Crystal	Space group	System	Method	Result
yttrium scandium telluride (YSc3Te6)	P21/m	-	r2SCAN+rVV10	tellurium 5p band centre (filled states only, valence band top at zero) -2.75 eV
intermetallic La2CuGa3Al4	P-4m2	-	DFT-r2SCAN	CIELAB lightness 81; a* coordinate in CIELAB color space 1; b* 1; CIELAB chroma 2
intermetallic Rh4IrAl5	P4/mmm	-	DFT-r2SCAN	imaginary dielectric function ε_2 (interband only) at 0.5 eV 18; imaginary dielectric function ε_2 (interband only) at 0.75 eV 22; imaginary dielectric function ε_2 (interband only) at 1 eV 22; imaginary dielectric function ε_2 (interband only) at 1.25 eV 20; imaginary dielectric function ε_2 (interband only) at 1.5 eV 18; imaginary dielectric function ε_2 (interband only) at 2 eV 14
cesium thallium molybdenum chloride (Cs2TlMoCl6)	Fm-3m	-	r2SCAN+U+rVV10	Cs 5p orbital occupancy per atom 6.0; cesium 5p band centre (filled states only, valence band top at zero) -6.94 eV; Tl 6s orbital occupancy per atom 1.9; thallium 6s band centre (filled states only, valence band top at zero) -2.84 eV; Tl 6p orbital occupancy per atom 0.9; Mo 4d orbital occupancy per atom 4.5
L12 NiPd3	-	-	DFT-r2SCAN	unscreened Drude plasma frequency ħω_p 6.60 eV; lowest plasmon energy ħω_pl 7.70 eV; plasmonic FOM (−Re ε/Im ε) at 633 nm 1.0; solar absorptivity of the opaque material 25 %; visible transmittance T_vis at a film thickness of 10 nm 24 %; average imaginary part of the interband relative permittivity (800–2500 nm) 41
intermetallic PtZn5	Cmmm	-	DFT-r2SCAN	calculated bandgap energy 0.00 eV
intermetallic CaMg4Au5	P4/mmm	-	DFT-r2SCAN	Au 5d orbital occupancy per atom 9.8; Au 5d-band center vs. E_F (occupied states) -4.96 eV
intermetallic MnIr4Al5	P4/mmm	-	DFT-r2SCAN	d(log moment)/d(log volume) 1.61; bulk modulus under hydrostatic loading 194 GPa
intermetallic Fe4AuAl5	P4/mmm	-	DFT-r2SCAN	d(log moment)/d(log volume) 2.22; bulk modulus under hydrostatic loading 121 GPa
palladium tin boride (Pd6SnB2)	C2/m	-	DFT-r2SCAN	ε′(633 nm) -2.9; ε_2 at 633 nm 13
strontium iron molybdenum oxide (Sr4Fe3MoO12)	Im-3m	-	r2SCAN+U	V_zz(Sr) 3.00 ×10²¹ V/m²; η of the EFG at Sr 0.18; Sr quadrupolar coupling constant C_Q (absolute value) 22.1 MHz; highest-frequency Sr NQR line 3.68 MHz; V_zz(Fe) -4.45 ×10²¹ V/m²; η of the EFG at Fe 0.12
rubidium indium tin chloride (RbInSn2Cl6)	C2/c	119Sn Mössbauer spectrum	r2SCAN+rVV10	isomer shift (IS) at the Sn site relative to CaSnO3 or SnO2 3.49 mm/s; Sn Mössbauer ΔE_Q 1.30 mm/s; V_zz(Sn) -15.7 ×10²¹ V/m²; η of the EFG at Sn 0.14
LaCr4Am3O12	Pm	-	r2SCAN+U	magnitude of the Cr spin magnetic moment with spin-orbit coupling 2.36 Bohr magnetons; magnitude of the Am spin magnetic moment with spin-orbit coupling 5.27 Bohr magnetons; net μ_spin (SOC) 17.49 μB per formula unit
yttrium palladium platinum boride (Y2Pd4Pt2B)	I4/mmm	-	DFT-r2SCAN	N(E_F) with SOC 0.49 per eV per atom
C2H8N6O2	Pna21	-	r2SCAN+rVV10	DOS effective mass m_d* of the conduction band 3.8 m0; 300 K effective density of conduction-band states N_C 1.9e+20 cm⁻³; energy separation to the next conduction band 0.00 eV; effective hole mass 17 m0; hole DOS effective mass 17 m0; valence-band effective DOS at room temperature 1.8e+21 cm⁻³
intermetallic Sr3Mg3Ga8	Immm	-	DFT-r2SCAN	maximum ρλ over the transport axes 38.3 ×10⁻¹⁶ Ω m²
CrCl3	C2/m	-	r2SCAN+U+rVV10	mean Cr Bader volume 9.0 Å³; mean Cl Bader volume 26.7 Å³
potassium cadmium aluminum fluoride (KCd2AlF8)	P2/m	-	DFT-r2SCAN	hole eff. mass (22° from [10−1]) 1.2 m0; hole eff. mass (22° from [101]) 9.1 m0
HfTi2Ru	P4/mmm	-	DFT-r2SCAN	density of states at the Fermi level 0.94 per eV per atom
intermetallic Fe3Zn4	P63/m	-	DFT-r2SCAN	mean atomic volume 13.0 Å³ per atom
copper vanadium telluride (CuV2Te4)	Fd-3m	-	r2SCAN+rVV10	density of states at the Fermi level 0.52 per eV per atom
MgNb2Ru3	P4/mmm	-	DFT-r2SCAN	Drude plasma energy ħΩ_p 2.87 eV; rms electron group velocity at E_F 4.38 ×10⁵ m/s; λ × ρ_0 29.7 ×10⁻¹⁶ Ω m²; minimum plasma frequency 2.12 eV; maximum plasma frequency 3.18 eV; best-axis ρλ 24.6 ×10⁻¹⁶ Ω m²
Cs2PdIrO4	Amm2	-	DFT-HSE06	calculated E_g (direct) 2.60 eV
In2GaBi	P21/m	-	r2SCAN+rVV10	N(E_F) with SOC 0.40 per eV per atom